non-crystalline InGaZnO$_4$ formed by cooling at 270 kelvin per picosecond, O atom (bonded to 1 In, 1 Ga and 2 Zn; 3.36 Å from the defect) (the higher in coupling of 2 such) at an O vacancy (charge 0; the missing O was bonded to 2 In and 1 Zn; nearest metals Zn at 1.7 Å, In at 1.9 Å, In at 2.4 Å, Zn at 2.9 Å and Zn at 3.1 Å) / LAK on r²SCAN geometries (remark: such values missed their lab check; a learned potential made the glass) / electric quadrupole coupling constant C_Q of the O-17 nucleus: 4.93 MHz